Computed values

1. non-crystalline InGaZnO4, O atom (bonded to 1 In and 3 Ga; 2.62 Å from the defect) at an O vacancy holding two H (charge +2; as one H on metal and a hydroxyl; the missing O was bonded to 2 In, 1 Ga and 1 Zn; nearest metals In at 2.0 Å, Zn at 2.1 Å, Ga at 2.3 Å, In at 2.8 Å and Zn at 3.2 Å): LAK on r²SCAN geometries (remark: such values missed their lab check; a learned potential made the glass) electric quadrupole coupling constant C_Q of the O-17 nucleus 2.49 MHz